DFT results

Q: What does GFN1-xTB (tight binding) give for Si5Ge3 (P-43m) (-2.25% uniaxial strain along [110])?
A: The energy relative to the unstrained cell is 4.188 meV/atom and the uniaxial stress, positive in tension is -2.622 GPa.

Task: estimate the PBE result for InGaSeTe (Fmmm) (+0.75% (001) biaxial strain).
Answer: energy relative to the unstrained cell 0.402 meV/atom and mean in-plane stress, positive in tension 0.381 GPa